Simulation summary

a free-standing 8-cation-layer film of hexagonal P-3m1 La2O3 with (0001) faces (indexed with a = 3.9 Å, b = 3.9 Å, c = 6.1 Å, no adsorbates) was studied in r2SCAN+rVV10 (remark: not checked against measurements), where its effective coordination number in cation layer 1 from the surface, averaged over both faces equals 4.8, its effective coordination number in cation layer 2 from the surface, averaged over both faces equals 6.0, its effective coordination number in cation layer 3 from the surface, averaged over both faces equals 6.0 and its effective coordination number in cation layer 4 from the surface, averaged over both faces equals 6.0. Within r2SCAN+rVV10, a free-standing (110) film of 4 cation layers cut from non-polar orthorhombic (Pbcn) Hf0.5Zr0.5O2 (indexed on a 5.0 × 5.7 × 5.2 Å cell, Hf and Zr in alternate planes, with 3 H2O taken up on each face per 39 Å² cell) (remark: not checked against measurements; it may have no barrier to the lower form; some molecules are loosely bound and turn easily; sensitive to the arrangement of H; only metastable) is found to have an effective CN in cation plane 1, counted from the surface of higher vacuum energy of 5.8, an effective CN in cation plane 2, counted from the surface of higher vacuum energy of 5.8, an effective CN in cation plane 3, counted from the surface of higher vacuum energy of 5.8 and an effective CN in cation plane 4, counted from the surface of higher vacuum energy of 6.0.